First-principles data

WV$_{2}$IrO$_{8}$(100) surface (space group Imm2), 9.8 Å film / PBEsol / surface formation energy 1.02 J/m²
AgInBi(001) surface (space group Immm), 17.6 Å film / HSE06 (remark: doubtful: it includes the strain energy of another functional's geometry) / surface formation energy 0.58 J/m²
Au$_{4}$Cu$_{5}$Zn(110) surface (space group C2/m), 11.2 Å film / PET-OMat-S (machine-learned potential) / surface formation energy 1.22 J/m²
Al2PAs (space group R-3m), (11-20) surface, 5.4 Å film / PBEsol / surface formation energy 1.02 J/m²
Ga$_{2}$STe$_{2}$(100) surface (space group Imm2), 8.2 Å film / LDA (remark: doubtful: it includes the strain energy of another functional's geometry) / surface formation energy 0.44 J/m²
RuIr$_{4}$(10-11) surface (space group R-3m), 9.3 Å film / LDA (remark: doubtful: it includes the strain energy of another functional's geometry) / surface formation energy 3.82 J/m²
LaYAgZn(110) surface (space group F-43m), 7.7 Å film / LDA (remark: doubtful: it includes the strain energy of another functional's geometry) / surface formation energy 1.05 J/m²
Mg$_{2}$La$_{3}$In(110) surface (space group P4/mmm), 5.5 Å film / MACE-MPA-0 (machine-learned potential) / surface formation energy 0.67 J/m²
AuAg$_{4}$In(100) surface (space group Cmmm), 8.2 Å film / PET-OMat-S (machine-learned potential) / surface formation energy 0.80 J/m²
Pt2Ag (space group P-3m1), (10-11) surface, 13.6 Å film / HSE06 (remark: doubtful: it includes the strain energy of another functional's geometry) / surface formation energy 1.66 J/m²
ZrTiC$_{2}$(11-20) surface (space group R-3m), 8.0 Å film / PBEsol / surface formation energy 3.56 J/m²
MnFe$_{3}$Co$_{2}$(100) surface (space group Cmmm), 7.9 Å film / PBEsol / surface formation energy 2.79 J/m²
ZrAl$_{2}$Si(100) surface (space group I4/mmm), 3.8 Å film / PBEsol / surface formation energy 1.85 J/m²
LiScIrSb(110) surface (space group F-43m), 11.3 Å film / HISS (remark: doubtful: it includes the strain energy of another functional's geometry) / surface formation energy 1.22 J/m²
TiNi$_{3}$Zn$_{2}$(110) surface (space group P4/mmm), 7.7 Å film / GAM (remark: doubtful: it includes the strain energy of another functional's geometry) / surface formation energy 1.79 J/m²
LaScPd2Ga2 (space group P-3m1), (10-10) surface, 3.8 Å film / BLYP (remark: doubtful: it includes the strain energy of another functional's geometry) / surface formation energy 0.93 J/m²
Cu$_{6}$Zn$_{5}$Ge(001) surface (space group P2/m), 6.4 Å film / PET-OMat-S (machine-learned potential) / surface formation energy 0.98 J/m²
K$_{2}$Se$_{5}$(110) surface (space group C2/m), 12.3 Å film / HSE06 / surface formation energy 0.11 J/m²
HfV$_{3}$In$_{2}$C$_{2}$(11-20) surface (space group P3m1), 7.6 Å film / HISS (remark: doubtful: it includes the strain energy of another functional's geometry) / surface formation energy 2.09 J/m²
BaCu$_{2}$Si(10-10) surface (space group P6$_{3}$/mmc), 3.6 Å film / PBEsol / surface formation energy 1.21 J/m²
Cs$_{2}$RuO$_{2}$Cl$_{4}$(100) surface (space group I4/mmm), 14.5 Å film / r2SCAN / surface formation energy 0.10 J/m²
MgAu7Al2 (space group I4/mmm), (110) surface, 8.5 Å film / PBEsol / surface formation energy 1.07 J/m²
YB(100) surface (space group Cmcm), 3.5 Å film / r2SCAN+D3(BJ) / surface formation energy 1.78 J/m²
Ti$_{3}$Mo$_{2}$(0001) surface (space group R-3m), 18.3 Å film / HSE06 (remark: doubtful: it includes the strain energy of another functional's geometry) / surface formation energy 2.57 J/m²